| compound | space group | system | method | remark | substitutional energy [eV] |
|---|---|---|---|---|---|
| BaTaO3 | Pm-3m | calcium at the barium position, 1 in 8 | PET-OMAD-S (machine-learned potential) | - | 0.64 |
| WMoSe4 | - | P substituting for Se (next to 2 Mo and 1 W) in a sheet, 1 in 24 | MACE-MPA-0 (machine-learned potential) | - | 1.08 |
| SnGe4Si | P1 | Bi substituting for Sn, 1 in 6 | DFT-PBE | doubtful: it includes the strain energy of another functional's geometry | 0.67 |
| ordered Ga0.25Al0.75As | P1 | silicon at the gallium position, 1 in 4 | DFT-r2SCAN | doubtful: it includes the strain energy of another functional's geometry | 1.86 |
| InS (indium monosulfide) | Pnnm | cadmium at the indium position, 1 in 16 | MACE-MPA-0 (machine-learned potential) | - | 0.44 |
| Cs2ReCl6 (cesium hexachlororhenate) | Fm-3m | gallium at the rhenium position, 1 in 4 | DFT-r2SCAN | - | -0.36 |
| AlB5N6 | R3 | oxygen at the nitrogen position (site 1 of 4), 1 in 24 | SevenNet-0 (machine-learned potential) | - | -1.80 |
| rock-salt PbSe | Fm-3m | Sb substituting for Se, 1 in 16 | MACE-MPA-0 (machine-learned potential) | - | 1.73 |